{"compound": "methylated amorphous SiO2 (a model of SiOCH), with 2.8 Si-CH3 and 1.4 OH per nm²", "system": "reaction OH* + PhPO3H2 → C6H6O3P* + H2O (PhPO3H2 = phenylphosphonic acid), 1.45 nm² cell", "method": "r2SCAN+rVV10", "remark": "one patch of a glass that a learned potential made; the slab may have a lower form", "H–O separation at the saddle point for the bond that forms [angstrom]": 1.00, "Si–O separation at the saddle point for the bond that forms [angstrom]": 1.68, "dTS(O–H) of the bond cleaved in the reaction [angstrom]": 1.63, "dTS(Si–O) of the bond cleaved in the reaction [angstrom]": 2.16, "lower limit of the transition-state imaginary frequency [cm-1]": 91, "zero-point energy correction to the transition-state energy relative to the separated reactants [eV]": 0.06}
{"compound": "amorphous HfO2 with 6.7 OH per nm²", "system": "tetrakis(dimethylamido)hafnium adsorbed on a full inhibitor layer of (3-aminopropyl)triethoxysilane (bound by APTES + H* → SiC7H18NO2* + C2H6O; 1.7 per nm²), less one molecule per cell,, 1.19 nm² cell", "method": "transition-state theory on rev-vdW-DF2//r2SCAN+rVV10", "remark": "not checked against measurements; one patch of a glass that a learned potential made; the reference layer relaxed to a lower form; with estimated vibrations", "Arrhenius activation energy of molecular desorption at 250 °C [eV]": 1.17, "common logarithm of k_des in s⁻¹ for the molecularly adsorbed species leaving intact at 150 °C": 8.4, "common logarithm of k_des in s⁻¹ for the molecularly adsorbed species leaving intact at 250 °C": 11.0, "common logarithm of k_des in s⁻¹ for the molecularly adsorbed species leaving intact at 350 °C": 12.8}
{"compound": "bare TiN(100) surface", "system": "reaction MoOCl4 → MoOCl3* + Cl* at a full inhibitor layer of 3-hexyne (bound by hexyne → C6H9* + ½ H2; 2.8 per nm²), less one molecule per cell,, surface cell area 1.78 nm², p = 10 Pa", "method": "transition-state theory on optB88-vdW//r2SCAN+rVV10", "remark": "not checked against measurements; its electronic state is in doubt; with estimated vibrations", "Arrhenius activation energy referenced to the adsorbed state at 400 °C [eV]": 0.59, "log10[k(400 °C)/s⁻¹] for the adsorbed precursor state reacting": 8.8, "log10(k_−1/s⁻¹) for the reverse step at 400 °C": 11.2, "log10 of forward reaction events per site per second at 400 °C, disregarding the reverse reaction": 4.1}
{"compound": "clean W(110) surface", "system": "MoCl5 adsorbed on a full inhibitor layer of butanethiol (bound by BuSH → C4H9S* + ½ H2; 6.1 per nm²), lateral cell area: 1.48 nm²", "method": "transition-state theory on rev-vdW-DF2//r2SCAN+rVV10", "remark": "not checked against measurements; each molecule is taken to wait as the bound ion; the adsorbed precursor is ionized, so this holds only at about one per cell; with estimated vibrations", "Arrhenius activation energy of molecular desorption at 400 °C [eV]": 1.17, "common logarithm of k_des in s⁻¹ for the molecularly adsorbed species leaving intact at 250 °C": 5.6, "common logarithm of k_des in s⁻¹ for the molecularly adsorbed species leaving intact at 400 °C": 8.1, "common logarithm of k_des in s⁻¹ for the molecularly adsorbed species leaving intact at 550 °C": 9.7}
{"compound": "Ru(0001) at full monolayer H* coverage on fcc sites", "system": "reaction MoOCl4 → MoCl4* + O*, lateral cell area: 1.01 nm²", "method": "RPBE//r2SCAN+rVV10", "remark": "not checked against measurements", "reaction energy to the adsorbed products relative to the separated reactants (annealed surface) [eV]": 1.95}
{"compound": "clean Cu(111) surface", "system": "H2 adsorbed on a full inhibitor layer of thiophene (bound by thiophene → C4H3S* + ½ H2; 4.7 per nm²), lateral cell area: 1.48 nm²", "method": "transition-state theory on r2SCAN+rVV10", "remark": "this method missed its lab check on layers' densities and losses", "log10(ν_des / s⁻¹) for desorption of the intact molecule at 250 °C": 12.2, "common logarithm of k_des in s⁻¹ for the molecularly adsorbed species leaving intact at 150 °C": 12.7, "common logarithm of k_des in s⁻¹ for the molecularly adsorbed species leaving intact at 250 °C": 12.7, "common logarithm of k_des in s⁻¹ for the molecularly adsorbed species leaving intact at 350 °C": 12.6, "common logarithm of k_des in s⁻¹ for the molecularly adsorbed species leaving intact at 450 °C": 12.5}
{"compound": "a-Al2O3 at 7.2 OH nm⁻² with surface-bound O-Ru(EtCp)* from the Ru(EtCp)(dmpd) + O-H* ligand-exchange step with Hdmpd elimination", "system": "reaction Ru(EtCp)* + H2 → RuH(EtCp)* + H* (with that H on an atom that held the fragment), surface cell area 1.11 nm², p = 10 Pa", "method": "transition-state theory on rev-vdW-DF2//r2SCAN+rVV10", "remark": "not checked against measurements; one patch of a glass that a learned potential made; the slab has a lower form", "log10(k_−1/s⁻¹) for the reverse step at 250 °C": 10.1}